HSE06@PBE gives scheelite zirconium germanate(001) surface (slab thickness = 5.3 Å) a calculated band gap of 5.6 eV. When bulk AlAs (F-43m) is measured, the band gap is 2.17 eV (300 K, indirect). PBE0@PBE gives wurtzite aluminum arsenide(11-20) surface in P6_3mc, hexagonal (slab thickness = 8.0 Å) a calculated band gap of 3.0 eV. GGA-PBEsol gives orthorhombic Ni3Sb(100) surface (slab thickness = 6.3 Å) a calculated band gap of 0.0 eV. GGA-PBE predicts that Pd2Cu3(10-11) surface in R-3m, rhombohedral (slab thickness = 7.0 Å) has a calculated band gap of 0.0 eV. When bulk CuGaSe2 (chalcopyrite, I-42d) is measured, the band gap is 1.7 eV (298 K). HSE06 hybrid DFT predicts that chalcopyrite copper gallium diselenide(110) surface (slab thickness = 5.9 Å) has a calculated band gap of 1.4 eV. PBEsol+D3(BJ) predicts that rock-salt MgS in Fm-3m has a calculated band gap of 2.7 eV. DFT-LDA gives Cu2InAlO4(010) surface in C2/m, monoclinic (slab thickness = 4.5 Å) a calculated band gap of 0.5 eV. GGA-PBEsol gives Be4Te3Se in P-43m, cubic a calculated band gap of 1.8 eV. GW (G₀W₀@PBEsol) gives K2Li2HfTiN4 in I-42m, tetragonal a calculated band gap of 2.8 eV. GGA-PBEsol predicts that Y3As2P in Immm, orthorhombic has a calculated band gap of 0.0 eV. GGA-PBEsol gives Ag2Ni3Sn2(010) surface in Cm, monoclinic (slab thickness = 4.0 Å) a calculated band gap of 0.0 eV. When bulk PbO (tetragonal, P4/nmm) is measured, the band gap is 1.9 eV (indirect). rev-vdW-DF2 predicts that a two-dimensional crystal of α-lead(II) oxide (2L) has a calculated band gap of 2.0 eV.